Simulation summary

compound; space group; theory; result
Hg3Zn3Se5Te; P3m1; B3PW91; average volume per atom 27.5 A^3/atom
HgZn3Se2Te2; P3m1; SevenNet-0+D3(BJ) (machine-learned potential); lowest Γ-point phonon frequency excluding acoustic modes (imaginary reported as negative) 22.19 cm-1